At the GGA-PBEsol level, Mn replacing Si in 3C-SiC (site fraction 1/16) shows a total spin magnetic moment of the cell of 3 μB and a largest atomic spin magnetic moment of 2.303 μB. According to optB86b-vdW, a TiNbNi(010) slab (Ima2, #46) (12.1 Å thick film) (remark: doubtful: it includes the strain energy of another functional's geometry) has a surface energy γ of 2.54 J/m2. At the GGA-PBEsol level, the neutral O vacancy (site 5 of 6) in Ti3VO6 (Pm, #6) (30-atom supercell, elemental reference states) shows a defect formation energy of 5.50 eV. According to SevenNet-l3i5 (machine-learned potential), AgAuCu2In8 (I4/mmm, #139) has a cell volume per atom of 23.6 Å^3/atom. At the r²SCAN level, the (100) surface of TiGeO4 (C2/m) (14.0 Å film) shows an IP of 6.44 eV. According to DFT-LDA, a substitutional Bi dopant (site 1 of 2) in Ge (P4_32_12, #96) (site fraction 1/48) (remark: doubtful: it includes the strain energy of another functional's geometry) has an energy of substitution of 0.94 eV. According to GGA-PBEsol, CoPt2Pd (P4/mmm, #123) has a K_0 of 249 GPa. At the DFT-LDA level, a neutral Si-on-Al antisite (3-fold site) in Hf2Al2Si2C5 (R3m) (44-atom cell) shows a DOS within ~0.4 eV of E_F of 0.186 states/eV per atom. According to GGA-PBEsol, the (010) surface of CaZnTeO5 (C2/c) (9.2 Å film) has a surface energy γ of 1.62 J/m2. According to LAK, Al3Ga5C6 (Pm, #6) has a threshold energy for strong absorption (10 per micrometer) of 3.365 eV, a reflectance at 589 nm of 25.66 %, a n(589 nm) of 3.054, a k (589 nm) of 0.010, a n(193 nm) of 2.405 and a k (193 nm) of 2.003. At the HSE03 level, WPt5Zn4 (P4/mmm) shows a calculated VBM–CBM gap of 0.00 eV. According to N12, a SrMgPd2(11-20) slab (R-3m, #166) (9.0 Å thick film) has a surface energy γ of 0.92 J/m2. According to GGA-PBEsol, the (110) surface of Mg2NF (I41/amd) (7.4 Å film) has an IP of 4.20 eV. According to HSE, the (100) surface of SrMgPtGa2 (Imm2) (8.7 Å film) (remark: doubtful: it includes the strain energy of another functional's geometry) has a surface energy γ of 0.95 J/m2. According to optPBE-vdW, In replacing Mg in SrMg2PtGe (I4mm, #107) (site fraction 1/10) has a DOS within ~0.4 eV of E_F of 0.426 states/eV per atom. According to GGA-PBEsol, an In3Al2P5(110) slab (C2/m, #12) (14.1 Å thick film) has a DOS within ~0.2 eV of E_F of 0.383 states/eV per atom. According to r²SCAN+D3(BJ)-ATM, the (110) surface of TiRh5Ga4 (P4/mmm) (8.3 Å film) has a surface energy γ of 1.81 J/m2. According to HSE, Ti substituting for V in VPt3 (Pm-3m) (1 in 8) (remark: doubtful: it includes the strain energy of another functional's geometry) has an energy of substitution of -1.33 eV. At the GGA-PBEsol level, a LaSnSe(100) slab (P4/nmm, #129) (8.4 Å thick film) shows a DOS within ~0.2 eV of E_F of 0.453 states/eV per atom. According to DFT-LDA, a TiTaSi(101) slab (P4/nmm, #129) (9.6 Å thick film) has a work function of 2.97 eV. According to SevenNet-0 (machine-learned potential), Al3GaSe2S2Te2 (P1, #1) has an E_f of -0.78 eV/atom. At the GGA-PBEsol level, Be replacing Si (site 2 of 2) in FeSi2 (Cmce, #64) (site fraction 1/16) (remark: doubtful: the moment doesn't fit the electron count, so bands are partly filled on this k-mesh) shows a total spin magnetic moment of the cell of 1.615 μB and a largest atomic spin magnetic moment of 0.515 μB. According to HISS, the (010) surface of Zn2SeTe (Cm) (8.3 Å film) has an IP of 6.29 eV. According to r²SCAN+SOC, S substituting for P in Ti2PBi (P63/mmc) (1 in 8) has a DOS within ~0.4 eV of E_F of 0.483 states/eV per atom. According to PET-OMat-S+D3(BJ) (machine-learned potential), Hg2ZnSeTe2 (Cm, #8) has a Voigt–Reuss–Hill shear modulus of 15.53 GPa, an isotropic Young's modulus in the Voigt–Reuss–Hill (VRH) scheme of 41.74 GPa, a ν (Hill average) of 0.344, an aggregate compressional wave velocity V_P of 3.009 km/s, a shear sound speed (polycrystalline) of 1.468 km/s and a θ_D from the mean sound velocity of 156.7 K. According to PBEsol+DMFT, neutral Ru on the Al site in La6RuNi4Al3Sn (P-6m2, #187) (supercell of 30 atoms) has a largest long-lived d-shell local moment in the paramagnetic state of 0.158 μB and a max. instantaneous d moment of 1.524 μB. According to DFT-LDA, a RbAuC2(110) slab (P4/mmm, #123) (15.8 Å thick film) has an IP of 4.92 eV. According to HISS, a Na2AuCoO4(010) slab (Amm2, #38) (5.4 Å thick film) (remark: not the ground state) has a largest atomic spin magnetic moment of 1.782 μB. According to HSE, a Ta4Mn(110) slab (I4/m, #87) (15.3 Å thick film) (remark: doubtful: it includes the strain energy of another functional's geometry) has a surface energy γ of 2.93 J/m2. At the HSE level, a RbAuSeS2(010) slab (C2/c, #15) (12.4 Å thick film) shows a surface energy γ of 0.05 J/m2. At the HISS level, a MgCu2GeSe4(100) slab (I-42m, #121) (14.3 Å thick film) (remark: doubtful: it includes the strain energy of another functional's geometry) shows a surface energy γ of 0.83 J/m2. According to r²SCAN+D3(BJ)-ATM, the (001) surface of KScTi2O6 (C2/c) (11.7 Å film) has a surface energy γ of 0.86 J/m2.